{"compound": "C2 N1 Ti6", "space_group": "P42/mnm, no. 136", "system": "(100) slab, slab thickness = 5.0 Å", "method": "DFT-PBEsol", "theoretical band gap [eV]": 0.0}
{"compound": "Co1 Ga2 Mg1", "system": "thin (010)-oriented layer, thickness: approx. 7 Å, indexing: ordered cell, substitution: In for outermost Ga", "method": "HSE12s", "remark": "doubtful: this k-mesh is coarse for a metal", "work function [eV]": 4.2}
{"compound": "Cs2OsO2Cl4", "space_group": "I4/mmm", "system": "(100) surface, 14.4 Å film", "method": "r2SCAN+rVV10", "ionization potential [eV]": 6.1}
{"compound": "Ni5 Pt3", "space_group": "P4/mmm, no. 123", "system": "(110) slab, slab thickness = 3.8 Å", "method": "MACE-MPA-0 (machine-learned potential)", "surface energy [J/m²]": 1.9}
{"compound": "SrNi2ZnF8", "space_group": "Cmmm", "system": "S substituting for F (next to 2 Ni and 1 Zn), 1 in 32", "method": "r2SCAN+rVV10", "theoretical widest gap near the Fermi level [eV]": 1.388, "theoretical gap between filled and empty levels [eV]": 1.388}
{"compound": "Hf3 N4 Nb1", "space_group": "R-3m, no. 166", "method": "PET-OMat-S (machine-learned potential)", "shear modulus (Hill average) [GPa]": 131.9, "Young's modulus (Hill average) [GPa]": 338.6, "elastic constant C11 [GPa]": 426.2, "elastic constant C12 [GPa]": 162.2, "elastic constant C13 [GPa]": 196.3, "elastic constant C33 [GPa]": 380.6}
{"compound": "Ga2 In1 Sn1", "space_group": "P4/nmm, no. 129", "method": "rMS-RPBEl", "remark": "doubtful", "density of states within about 0.4 eV of the Fermi level [states/eV per atom]": 0.500}
{"compound": "Ni8Sn2Sb", "space_group": "Immm", "system": "(001) surface, 5.5 Å film", "method": "DFT (LDA)", "remark": "doubtful: it includes the strain energy of another functional's geometry", "surface energy [J/m²]": 2.2}
{"compound": "La3 N6 W2", "space_group": "I4/mmm, no. 139", "method": "PET-OMAD-S (machine-learned potential)", "remark": "without LO-TO splitting", "highest zone-center phonon frequency [cm⁻¹]": 684}
{"compound": "Au1 Cu4", "space_group": "I4/m, no. 87", "system": "(110) slab, slab thickness = 12.4 Å", "method": "DFT-HSE06", "theoretical band gap [eV]": 0.0}
{"compound": "Ca2 Co1 N2 Ni1", "space_group": "P42/mnm, no. 136", "system": "nitrogen-site oxygen (O_N), on 1 of 8 sublattice sites", "method": "r2SCAN+rVV10", "remark": "doubtful: it includes the strain energy of another functional's geometry", "substitution energy [eV]": -2.5}
{"compound": "Ga5AlAs3Sb3", "space_group": "Cm", "system": "Se substituting for As (site 3 of 3), 1 in 9", "method": "DFT-r2SCAN", "substitution energy [eV]": 0.5}
{"compound": "Br1 H2 I1 Sr2", "space_group": "P4mm, no. 99", "system": "iodine-site selenium (Se_I), on 1 of 8 sublattice sites", "method": "DFT-HSE06", "theoretical widest gap near the Fermi level [eV]": 2.974, "theoretical gap between filled and empty levels [eV]": 1.589, "net spin moment of the cell [μB]": 1, "largest spin moment on one atom [μB]": 0.689}
{"compound": "As1 Ca1 Pt1", "space_group": "P-6m2, no. 187", "system": "neutral arsenic vacancy defect (Vac_As), 24-atom supercell, elemental reference states", "method": "AM05", "remark": "doubtful: it includes the strain energy of another functional's geometry", "formation energy [eV]": 3.1}
{"compound": "C1 Mg2", "space_group": "Fm-3m, no. 225", "system": "magnesium-site cadmium (Cd_Mg), on 1 of 32 sublattice sites", "method": "DFT-HSE06", "remark": "doubtful: it includes the strain energy of another functional's geometry", "substitution energy [eV]": 1.3}
{"compound": "Au2 Cu1 Ti1", "space_group": "P4/mmm, no. 123", "system": "gold-site mercury (Hg_Au), on 1 of 16 sublattice sites", "method": "BEEF-vdW", "density of states within about 0.4 eV of the Fermi level [states/eV per atom]": 0.650, "spin polarisation near the Fermi level [%]": 12.67, "net spin moment of the cell [μB]": 6.855, "largest spin moment on one atom [μB]": 0.647}
{"compound": "Nb1 Pd1 Zr2", "space_group": "P4/mmm, no. 123", "system": "neutral niobium antisite on the palladium site (Nb_Pd), 32 atoms/cell", "method": "DFT-r2SCAN", "mean outward shift of the defect site's first shell of neighbours [Å]": 0.026, "largest shift of a host atom [Å]": 0.144}
{"compound": "Ag4 Ga3 La2 Zn1", "space_group": "P-4m2, no. 115", "method": "DFT-HSE06", "density of states within about 0.4 eV of the Fermi level [states/eV per atom]": 0.530}
{"compound": "In1 Sb1 Se1", "space_group": "Pm, no. 6", "system": "two-dimensional crystal, 4-layer-thick film", "method": "HISS", "mean electron effective mass [electron masses]": 0.26}
{"compound": "In3 Mg2 Rh1", "space_group": "Pmma, no. 51", "method": "rev-vdW-DF2", "density of states within about 0.4 eV of the Fermi level [states/eV per atom]": 0.349}
{"compound": "Co1 Fe6", "space_group": "I4/mmm, no. 139", "system": "(101) slab, slab thickness = 8.3 Å", "method": "DFT-PBEsol", "largest spin moment on one atom [μB]": 2.948}
{"compound": "As2 Cu1 Mg2 O8", "space_group": "P-1, no. 2", "method": "DFT-r2SCAN", "net magnetic moment [μB per atom]": 0.1}
{"compound": "Al3 Ir2 La1", "space_group": "Cmcm, no. 63", "method": "r2SCAN+SOC", "density of states within about 0.4 eV of the Fermi level [states/eV per atom]": 0.444}
{"compound": "A15 Ti3Pt", "method": "DFT-r2SCAN", "Poisson's ratio (Hill average)": 0.346, "longitudinal speed of sound in a polycrystal [km/s]": 5.267, "transverse speed of sound in a polycrystal [km/s]": 2.553, "elastic Debye temperature [K]": 340.1}